DFT results

Calculations on intermetallic Be4CuZn (space group F-43m) with DFT (PBE) yield a formation enthalpy of -0.07 eV/atom.

Calculations on yttrium scandium oxide (YScO3) (space group R-3c) with DFT (PBE) yield a formation enthalpy of -3.44 eV/atom.

With PBE+U, we obtain for LiSnV2F9 (space group C2/c) a formation enthalpy of -3.04 eV/atom.

With DFT (LDA), we obtain for thallium gallium sulfide (TlGaS2) (space group P-6m2) a formation enthalpy of -0.42 eV/atom.

With PBEsol+D3, we obtain for As2GeMg (space group P3m1) a formation enthalpy of -0.12 eV/atom.

Calculations on AsMoP (space group Cmc21) with DFT (LDA) (remark: doubtful: it includes the strain energy of another functional's geometry) yield a formation enthalpy of -0.46 eV/atom.

With PET-OMat-S (machine-learned potential), we obtain for SSe3W2 (space group P3m1) (remark: doubtful: it includes the strain energy of another functional's geometry) a formation enthalpy of -0.59 eV/atom.

Calculations on lead lanthanum tantalum oxide (Pb2LaTaO6) (space group Amm2) with vdW-DF (remark: doubtful: it includes the strain energy of another functional's geometry) yield a formation enthalpy of -2.49 eV/atom.

With DFT (PBEsol), we obtain for copper silicide (CuSi4) (space group Ccce) a formation enthalpy of 0.18 eV/atom.

Calculations on hafnium zirconium titanium sulfide (HfZrTi2S8) (space group Pmm2) with DFT (r2SCAN) yield a formation enthalpy of -1.56 eV/atom.

With DFT (r2SCAN), we obtain for an atomically thin sheet of zirconium tin selenide (ZrSnSe4) (remark: doubtful: it includes the strain energy of another functional's geometry) a formation enthalpy of -0.92 eV/atom.

With DFT (LDA), we obtain for intermetallic CoInSn2 (space group P-6m2) a formation enthalpy of 0.03 eV/atom.